Calculated properties

Calculations on KFeTc2O8 (C2/m) with r2SCAN+U yield a reflectance (λ = 450 nm) of 13 %, a reflectance (λ = 550 nm) of 11 %, a reflectance (λ = 633 nm) of 9 % and a reflectance (λ = 650 nm) of 9 %.